With hybrid DFT (HSE06), we obtain for As_Ga near the Al2O3/In0.5Ga0.5As(110) interface (0.9 Å into the In0.5Ga0.5As from interface 2, the lower (110) face of In0.5Ga0.5As against Al2O3, at a site bonded to 3 As + 1 O, Fermi level at the VBM of In0.5Ga0.5As, against grey As and α-Ga) (remark: one site in one model; a hybrid's energy for a metal is a doubtful reference; not checked against measurements) an E_f (q = 0) of 1.17 eV.
Calculations on Ru(CH3NC(CH3)NCH2)(Me-amd) adsorbed on Ru(10-15) (Me-amd: N,N'-dimethylacetamidinate) with RPBE//rev-vdW-DF2 (remark: the same calculation in rev-vdW-DF2 missed its lab check) yield an energy of formation from Ru(s), CH4(g), NH3(g) and H2(g) of 9.69 eV.
Calculations on interstitial-type H defect near the boundary of non-crystalline HfO2 on non-crystalline In2O3 (3.4 Å from interface 1 in a-HfO2, bonded to 1 O for q = +1 and to 2 Hf for q = -1, E_F at the VBM of a-In2O3, relative to H2 molecules) with hybrid DFT (HSE06) (remark: one site in one model; not checked against measurements) yield an E_f (q = 0) of 2.47 eV.
With hybrid DFT (HSE06), we obtain for O at an interstitial site near the interface between (11-20)-oriented 4H-SiC and its SiO2 overlayer (1.7 Å into the 4H-SiC from interface 2, bonded to 3 Si at charge +2, bonded to 1 C + 1 Si at charge -2, Fermi level at the VBM of 4H-SiC, against O2 molecules) (remark: one site in one model; includes a wider rearrangement of the stack; the defect moves or rebonds away from this site; not checked against measurements) an E_f (q = +1) of -1.64 eV.
Calculations on interstitial H in amorphous Sn-Zn oxide (Sn:Zn = 1:2) (mean over sites, Fermi level at the conduction band minimum, against ½H2) with hybrid DFT (HSE06) (remark: a learned potential made the glass; not checked against measurements; some of its traps are shallow in r2SCAN, and may ionise in a larger cell) yield an E_f (q = -1) of 0.34 eV and an E_f (q = -1, hydride only at q = -1) of 1.02 eV.
Calculations on SiHI2 adsorbed on Si-terminated tetragonal MoSi2(112) precovered with 8.1 Cl per nm² (1.24 nm² cell) with rev-vdW-DF2 (remark: this method missed its lab check on clean surfaces; the surface itself rearranges; the layer rearranges into a higher form than its reference, and a lower one may exist; the layer has a lower arrangement that the search missed; may include a further rebuilding of the surface) yield an E_f [HI(g)/SiH4(g)/H2(g) reference] of -1.02 eV.
With r²SCAN+rVV10//rev-vdW-DF2, we obtain for Mo(PF3)5 on Si-terminated Mo5Si3(110) (remark: the same calculation in rev-vdW-DF2 missed its lab check) an energy of formation from Mo(s), HF(g), PH3(g) and H2(g) of -11.51 eV.
With HSE06 (relaxed in HSE06), we obtain for chlorine substituting for oxygen in amorphous gallium zinc oxide with Ga:Zn = 1:2 (averaged over sites, Fermi level at E_C, chemical potentials from ½Cl2 and ½O2) (remark: a learned potential made the glass; not checked against measurements) an E_f (q = +1) of 1.95 eV.
Calculations on AlCl2 adsorbed on Al/Co-terminated CoAl(110) precovered with 5.5 P per nm² (0.91 nm² cell) with optB88-vdW//rev-vdW-DF2 (remark: the same calculation in rev-vdW-DF2 missed its lab check on clean surfaces; the program warned about an electronic state) yield a formation energy relative to Al(s), HCl(g) and H2(g) of -4.03 eV and a ΔΔE_ads vs. clean surface (positive = weaker binding) of -0.04 eV.
With HISS, we obtain for an O vacancy near the interface of amorphous SiO2 on single-layer MoS2 (7.3 Å deep in amorphous SiO2 from interface 2, site coordinated to 2 Si, E_F = 0 measured from the VBM of 1L MoS2, molecular O2 reference) (remark: one site in one model; not checked against measurements) an E_f (q = +1) of 7.10 eV and an E_f (q = 0) of 6.09 eV.
Calculations on atomic H adsorbed on Si-terminated Mo3Si(110) precovered with 5.9 O per nm² (1.35 nm² cell) with rev-vdW-DF2 (remark: this method missed its lab check on clean surfaces) yield a formation energy relative to H2(g) of -0.05 eV and a ΔΔE_ads vs. clean surface (positive = weaker binding) of 0.04 eV.
Calculations on a silicon monovacancy near the interface of HfSiO4 with the (001) face of silicon (interface 1 (upper (001) face of Si, against HfSiO4), 3.1 Å into the Si, site coordinated by 4 Si, E_F at VBM of Si, Si reference) with HISS (remark: one site in one model; includes a wider rearrangement of the stack; the defect moves or rebonds away from this site; not checked against measurements) yield an E_f (q = 0) of 2.61 eV and an E_f (q = -1) of 4.31 eV.
With RPBE//rev-vdW-DF2, we obtain for Zr(C2H4)I3 adsorbed on Al-terminated D023-ZrAl3(110) (remark: the same calculation in rev-vdW-DF2 missed its lab check) an energy of formation from Zr(s), CH4(g), HI(g) and H2(g) of -3.02 eV.
With optB88-vdW//rev-vdW-DF2, we obtain for dmap adsorbed on Al/Cu-terminated θ-CuAl2(101) (dmap: 1-dimethylamino-2-propoxide) (remark: the same calculation in rev-vdW-DF2 missed its lab check) a formation energy ΔE_f with respect to gaseous CH4, H2O, NH3 and H2 of 2.16 eV.
With rev-vdW-DF2, we obtain for atomic hydrogen adsorbed on the Si-terminated (111) surface of CoSi2 with 9.0 preadsorbed chlorine atoms per nm² (supercell area of 1.12 nm²) (remark: this method missed its lab check on clean surfaces; the surface itself rearranges; may include a further rebuilding of the surface) a formation energy relative to H2(g) of -0.19 eV and a ΔΔE_ads vs. clean surface (positive = weaker binding) of 0.16 eV.
With hybrid DFT (HSE06), we obtain for interstitial H near the interface of SiO2 on GaN(1-100) (5.3 Å into the GaN from interface 1, bonded to 1 N at charge +1, bonded to 3 Ga at charge -1, Fermi level at the VBM of GaN, against H2 molecules) (remark: one site in one model; its depth differs with its charge; not checked against measurements) an E_f (q = +1) of -0.65 eV.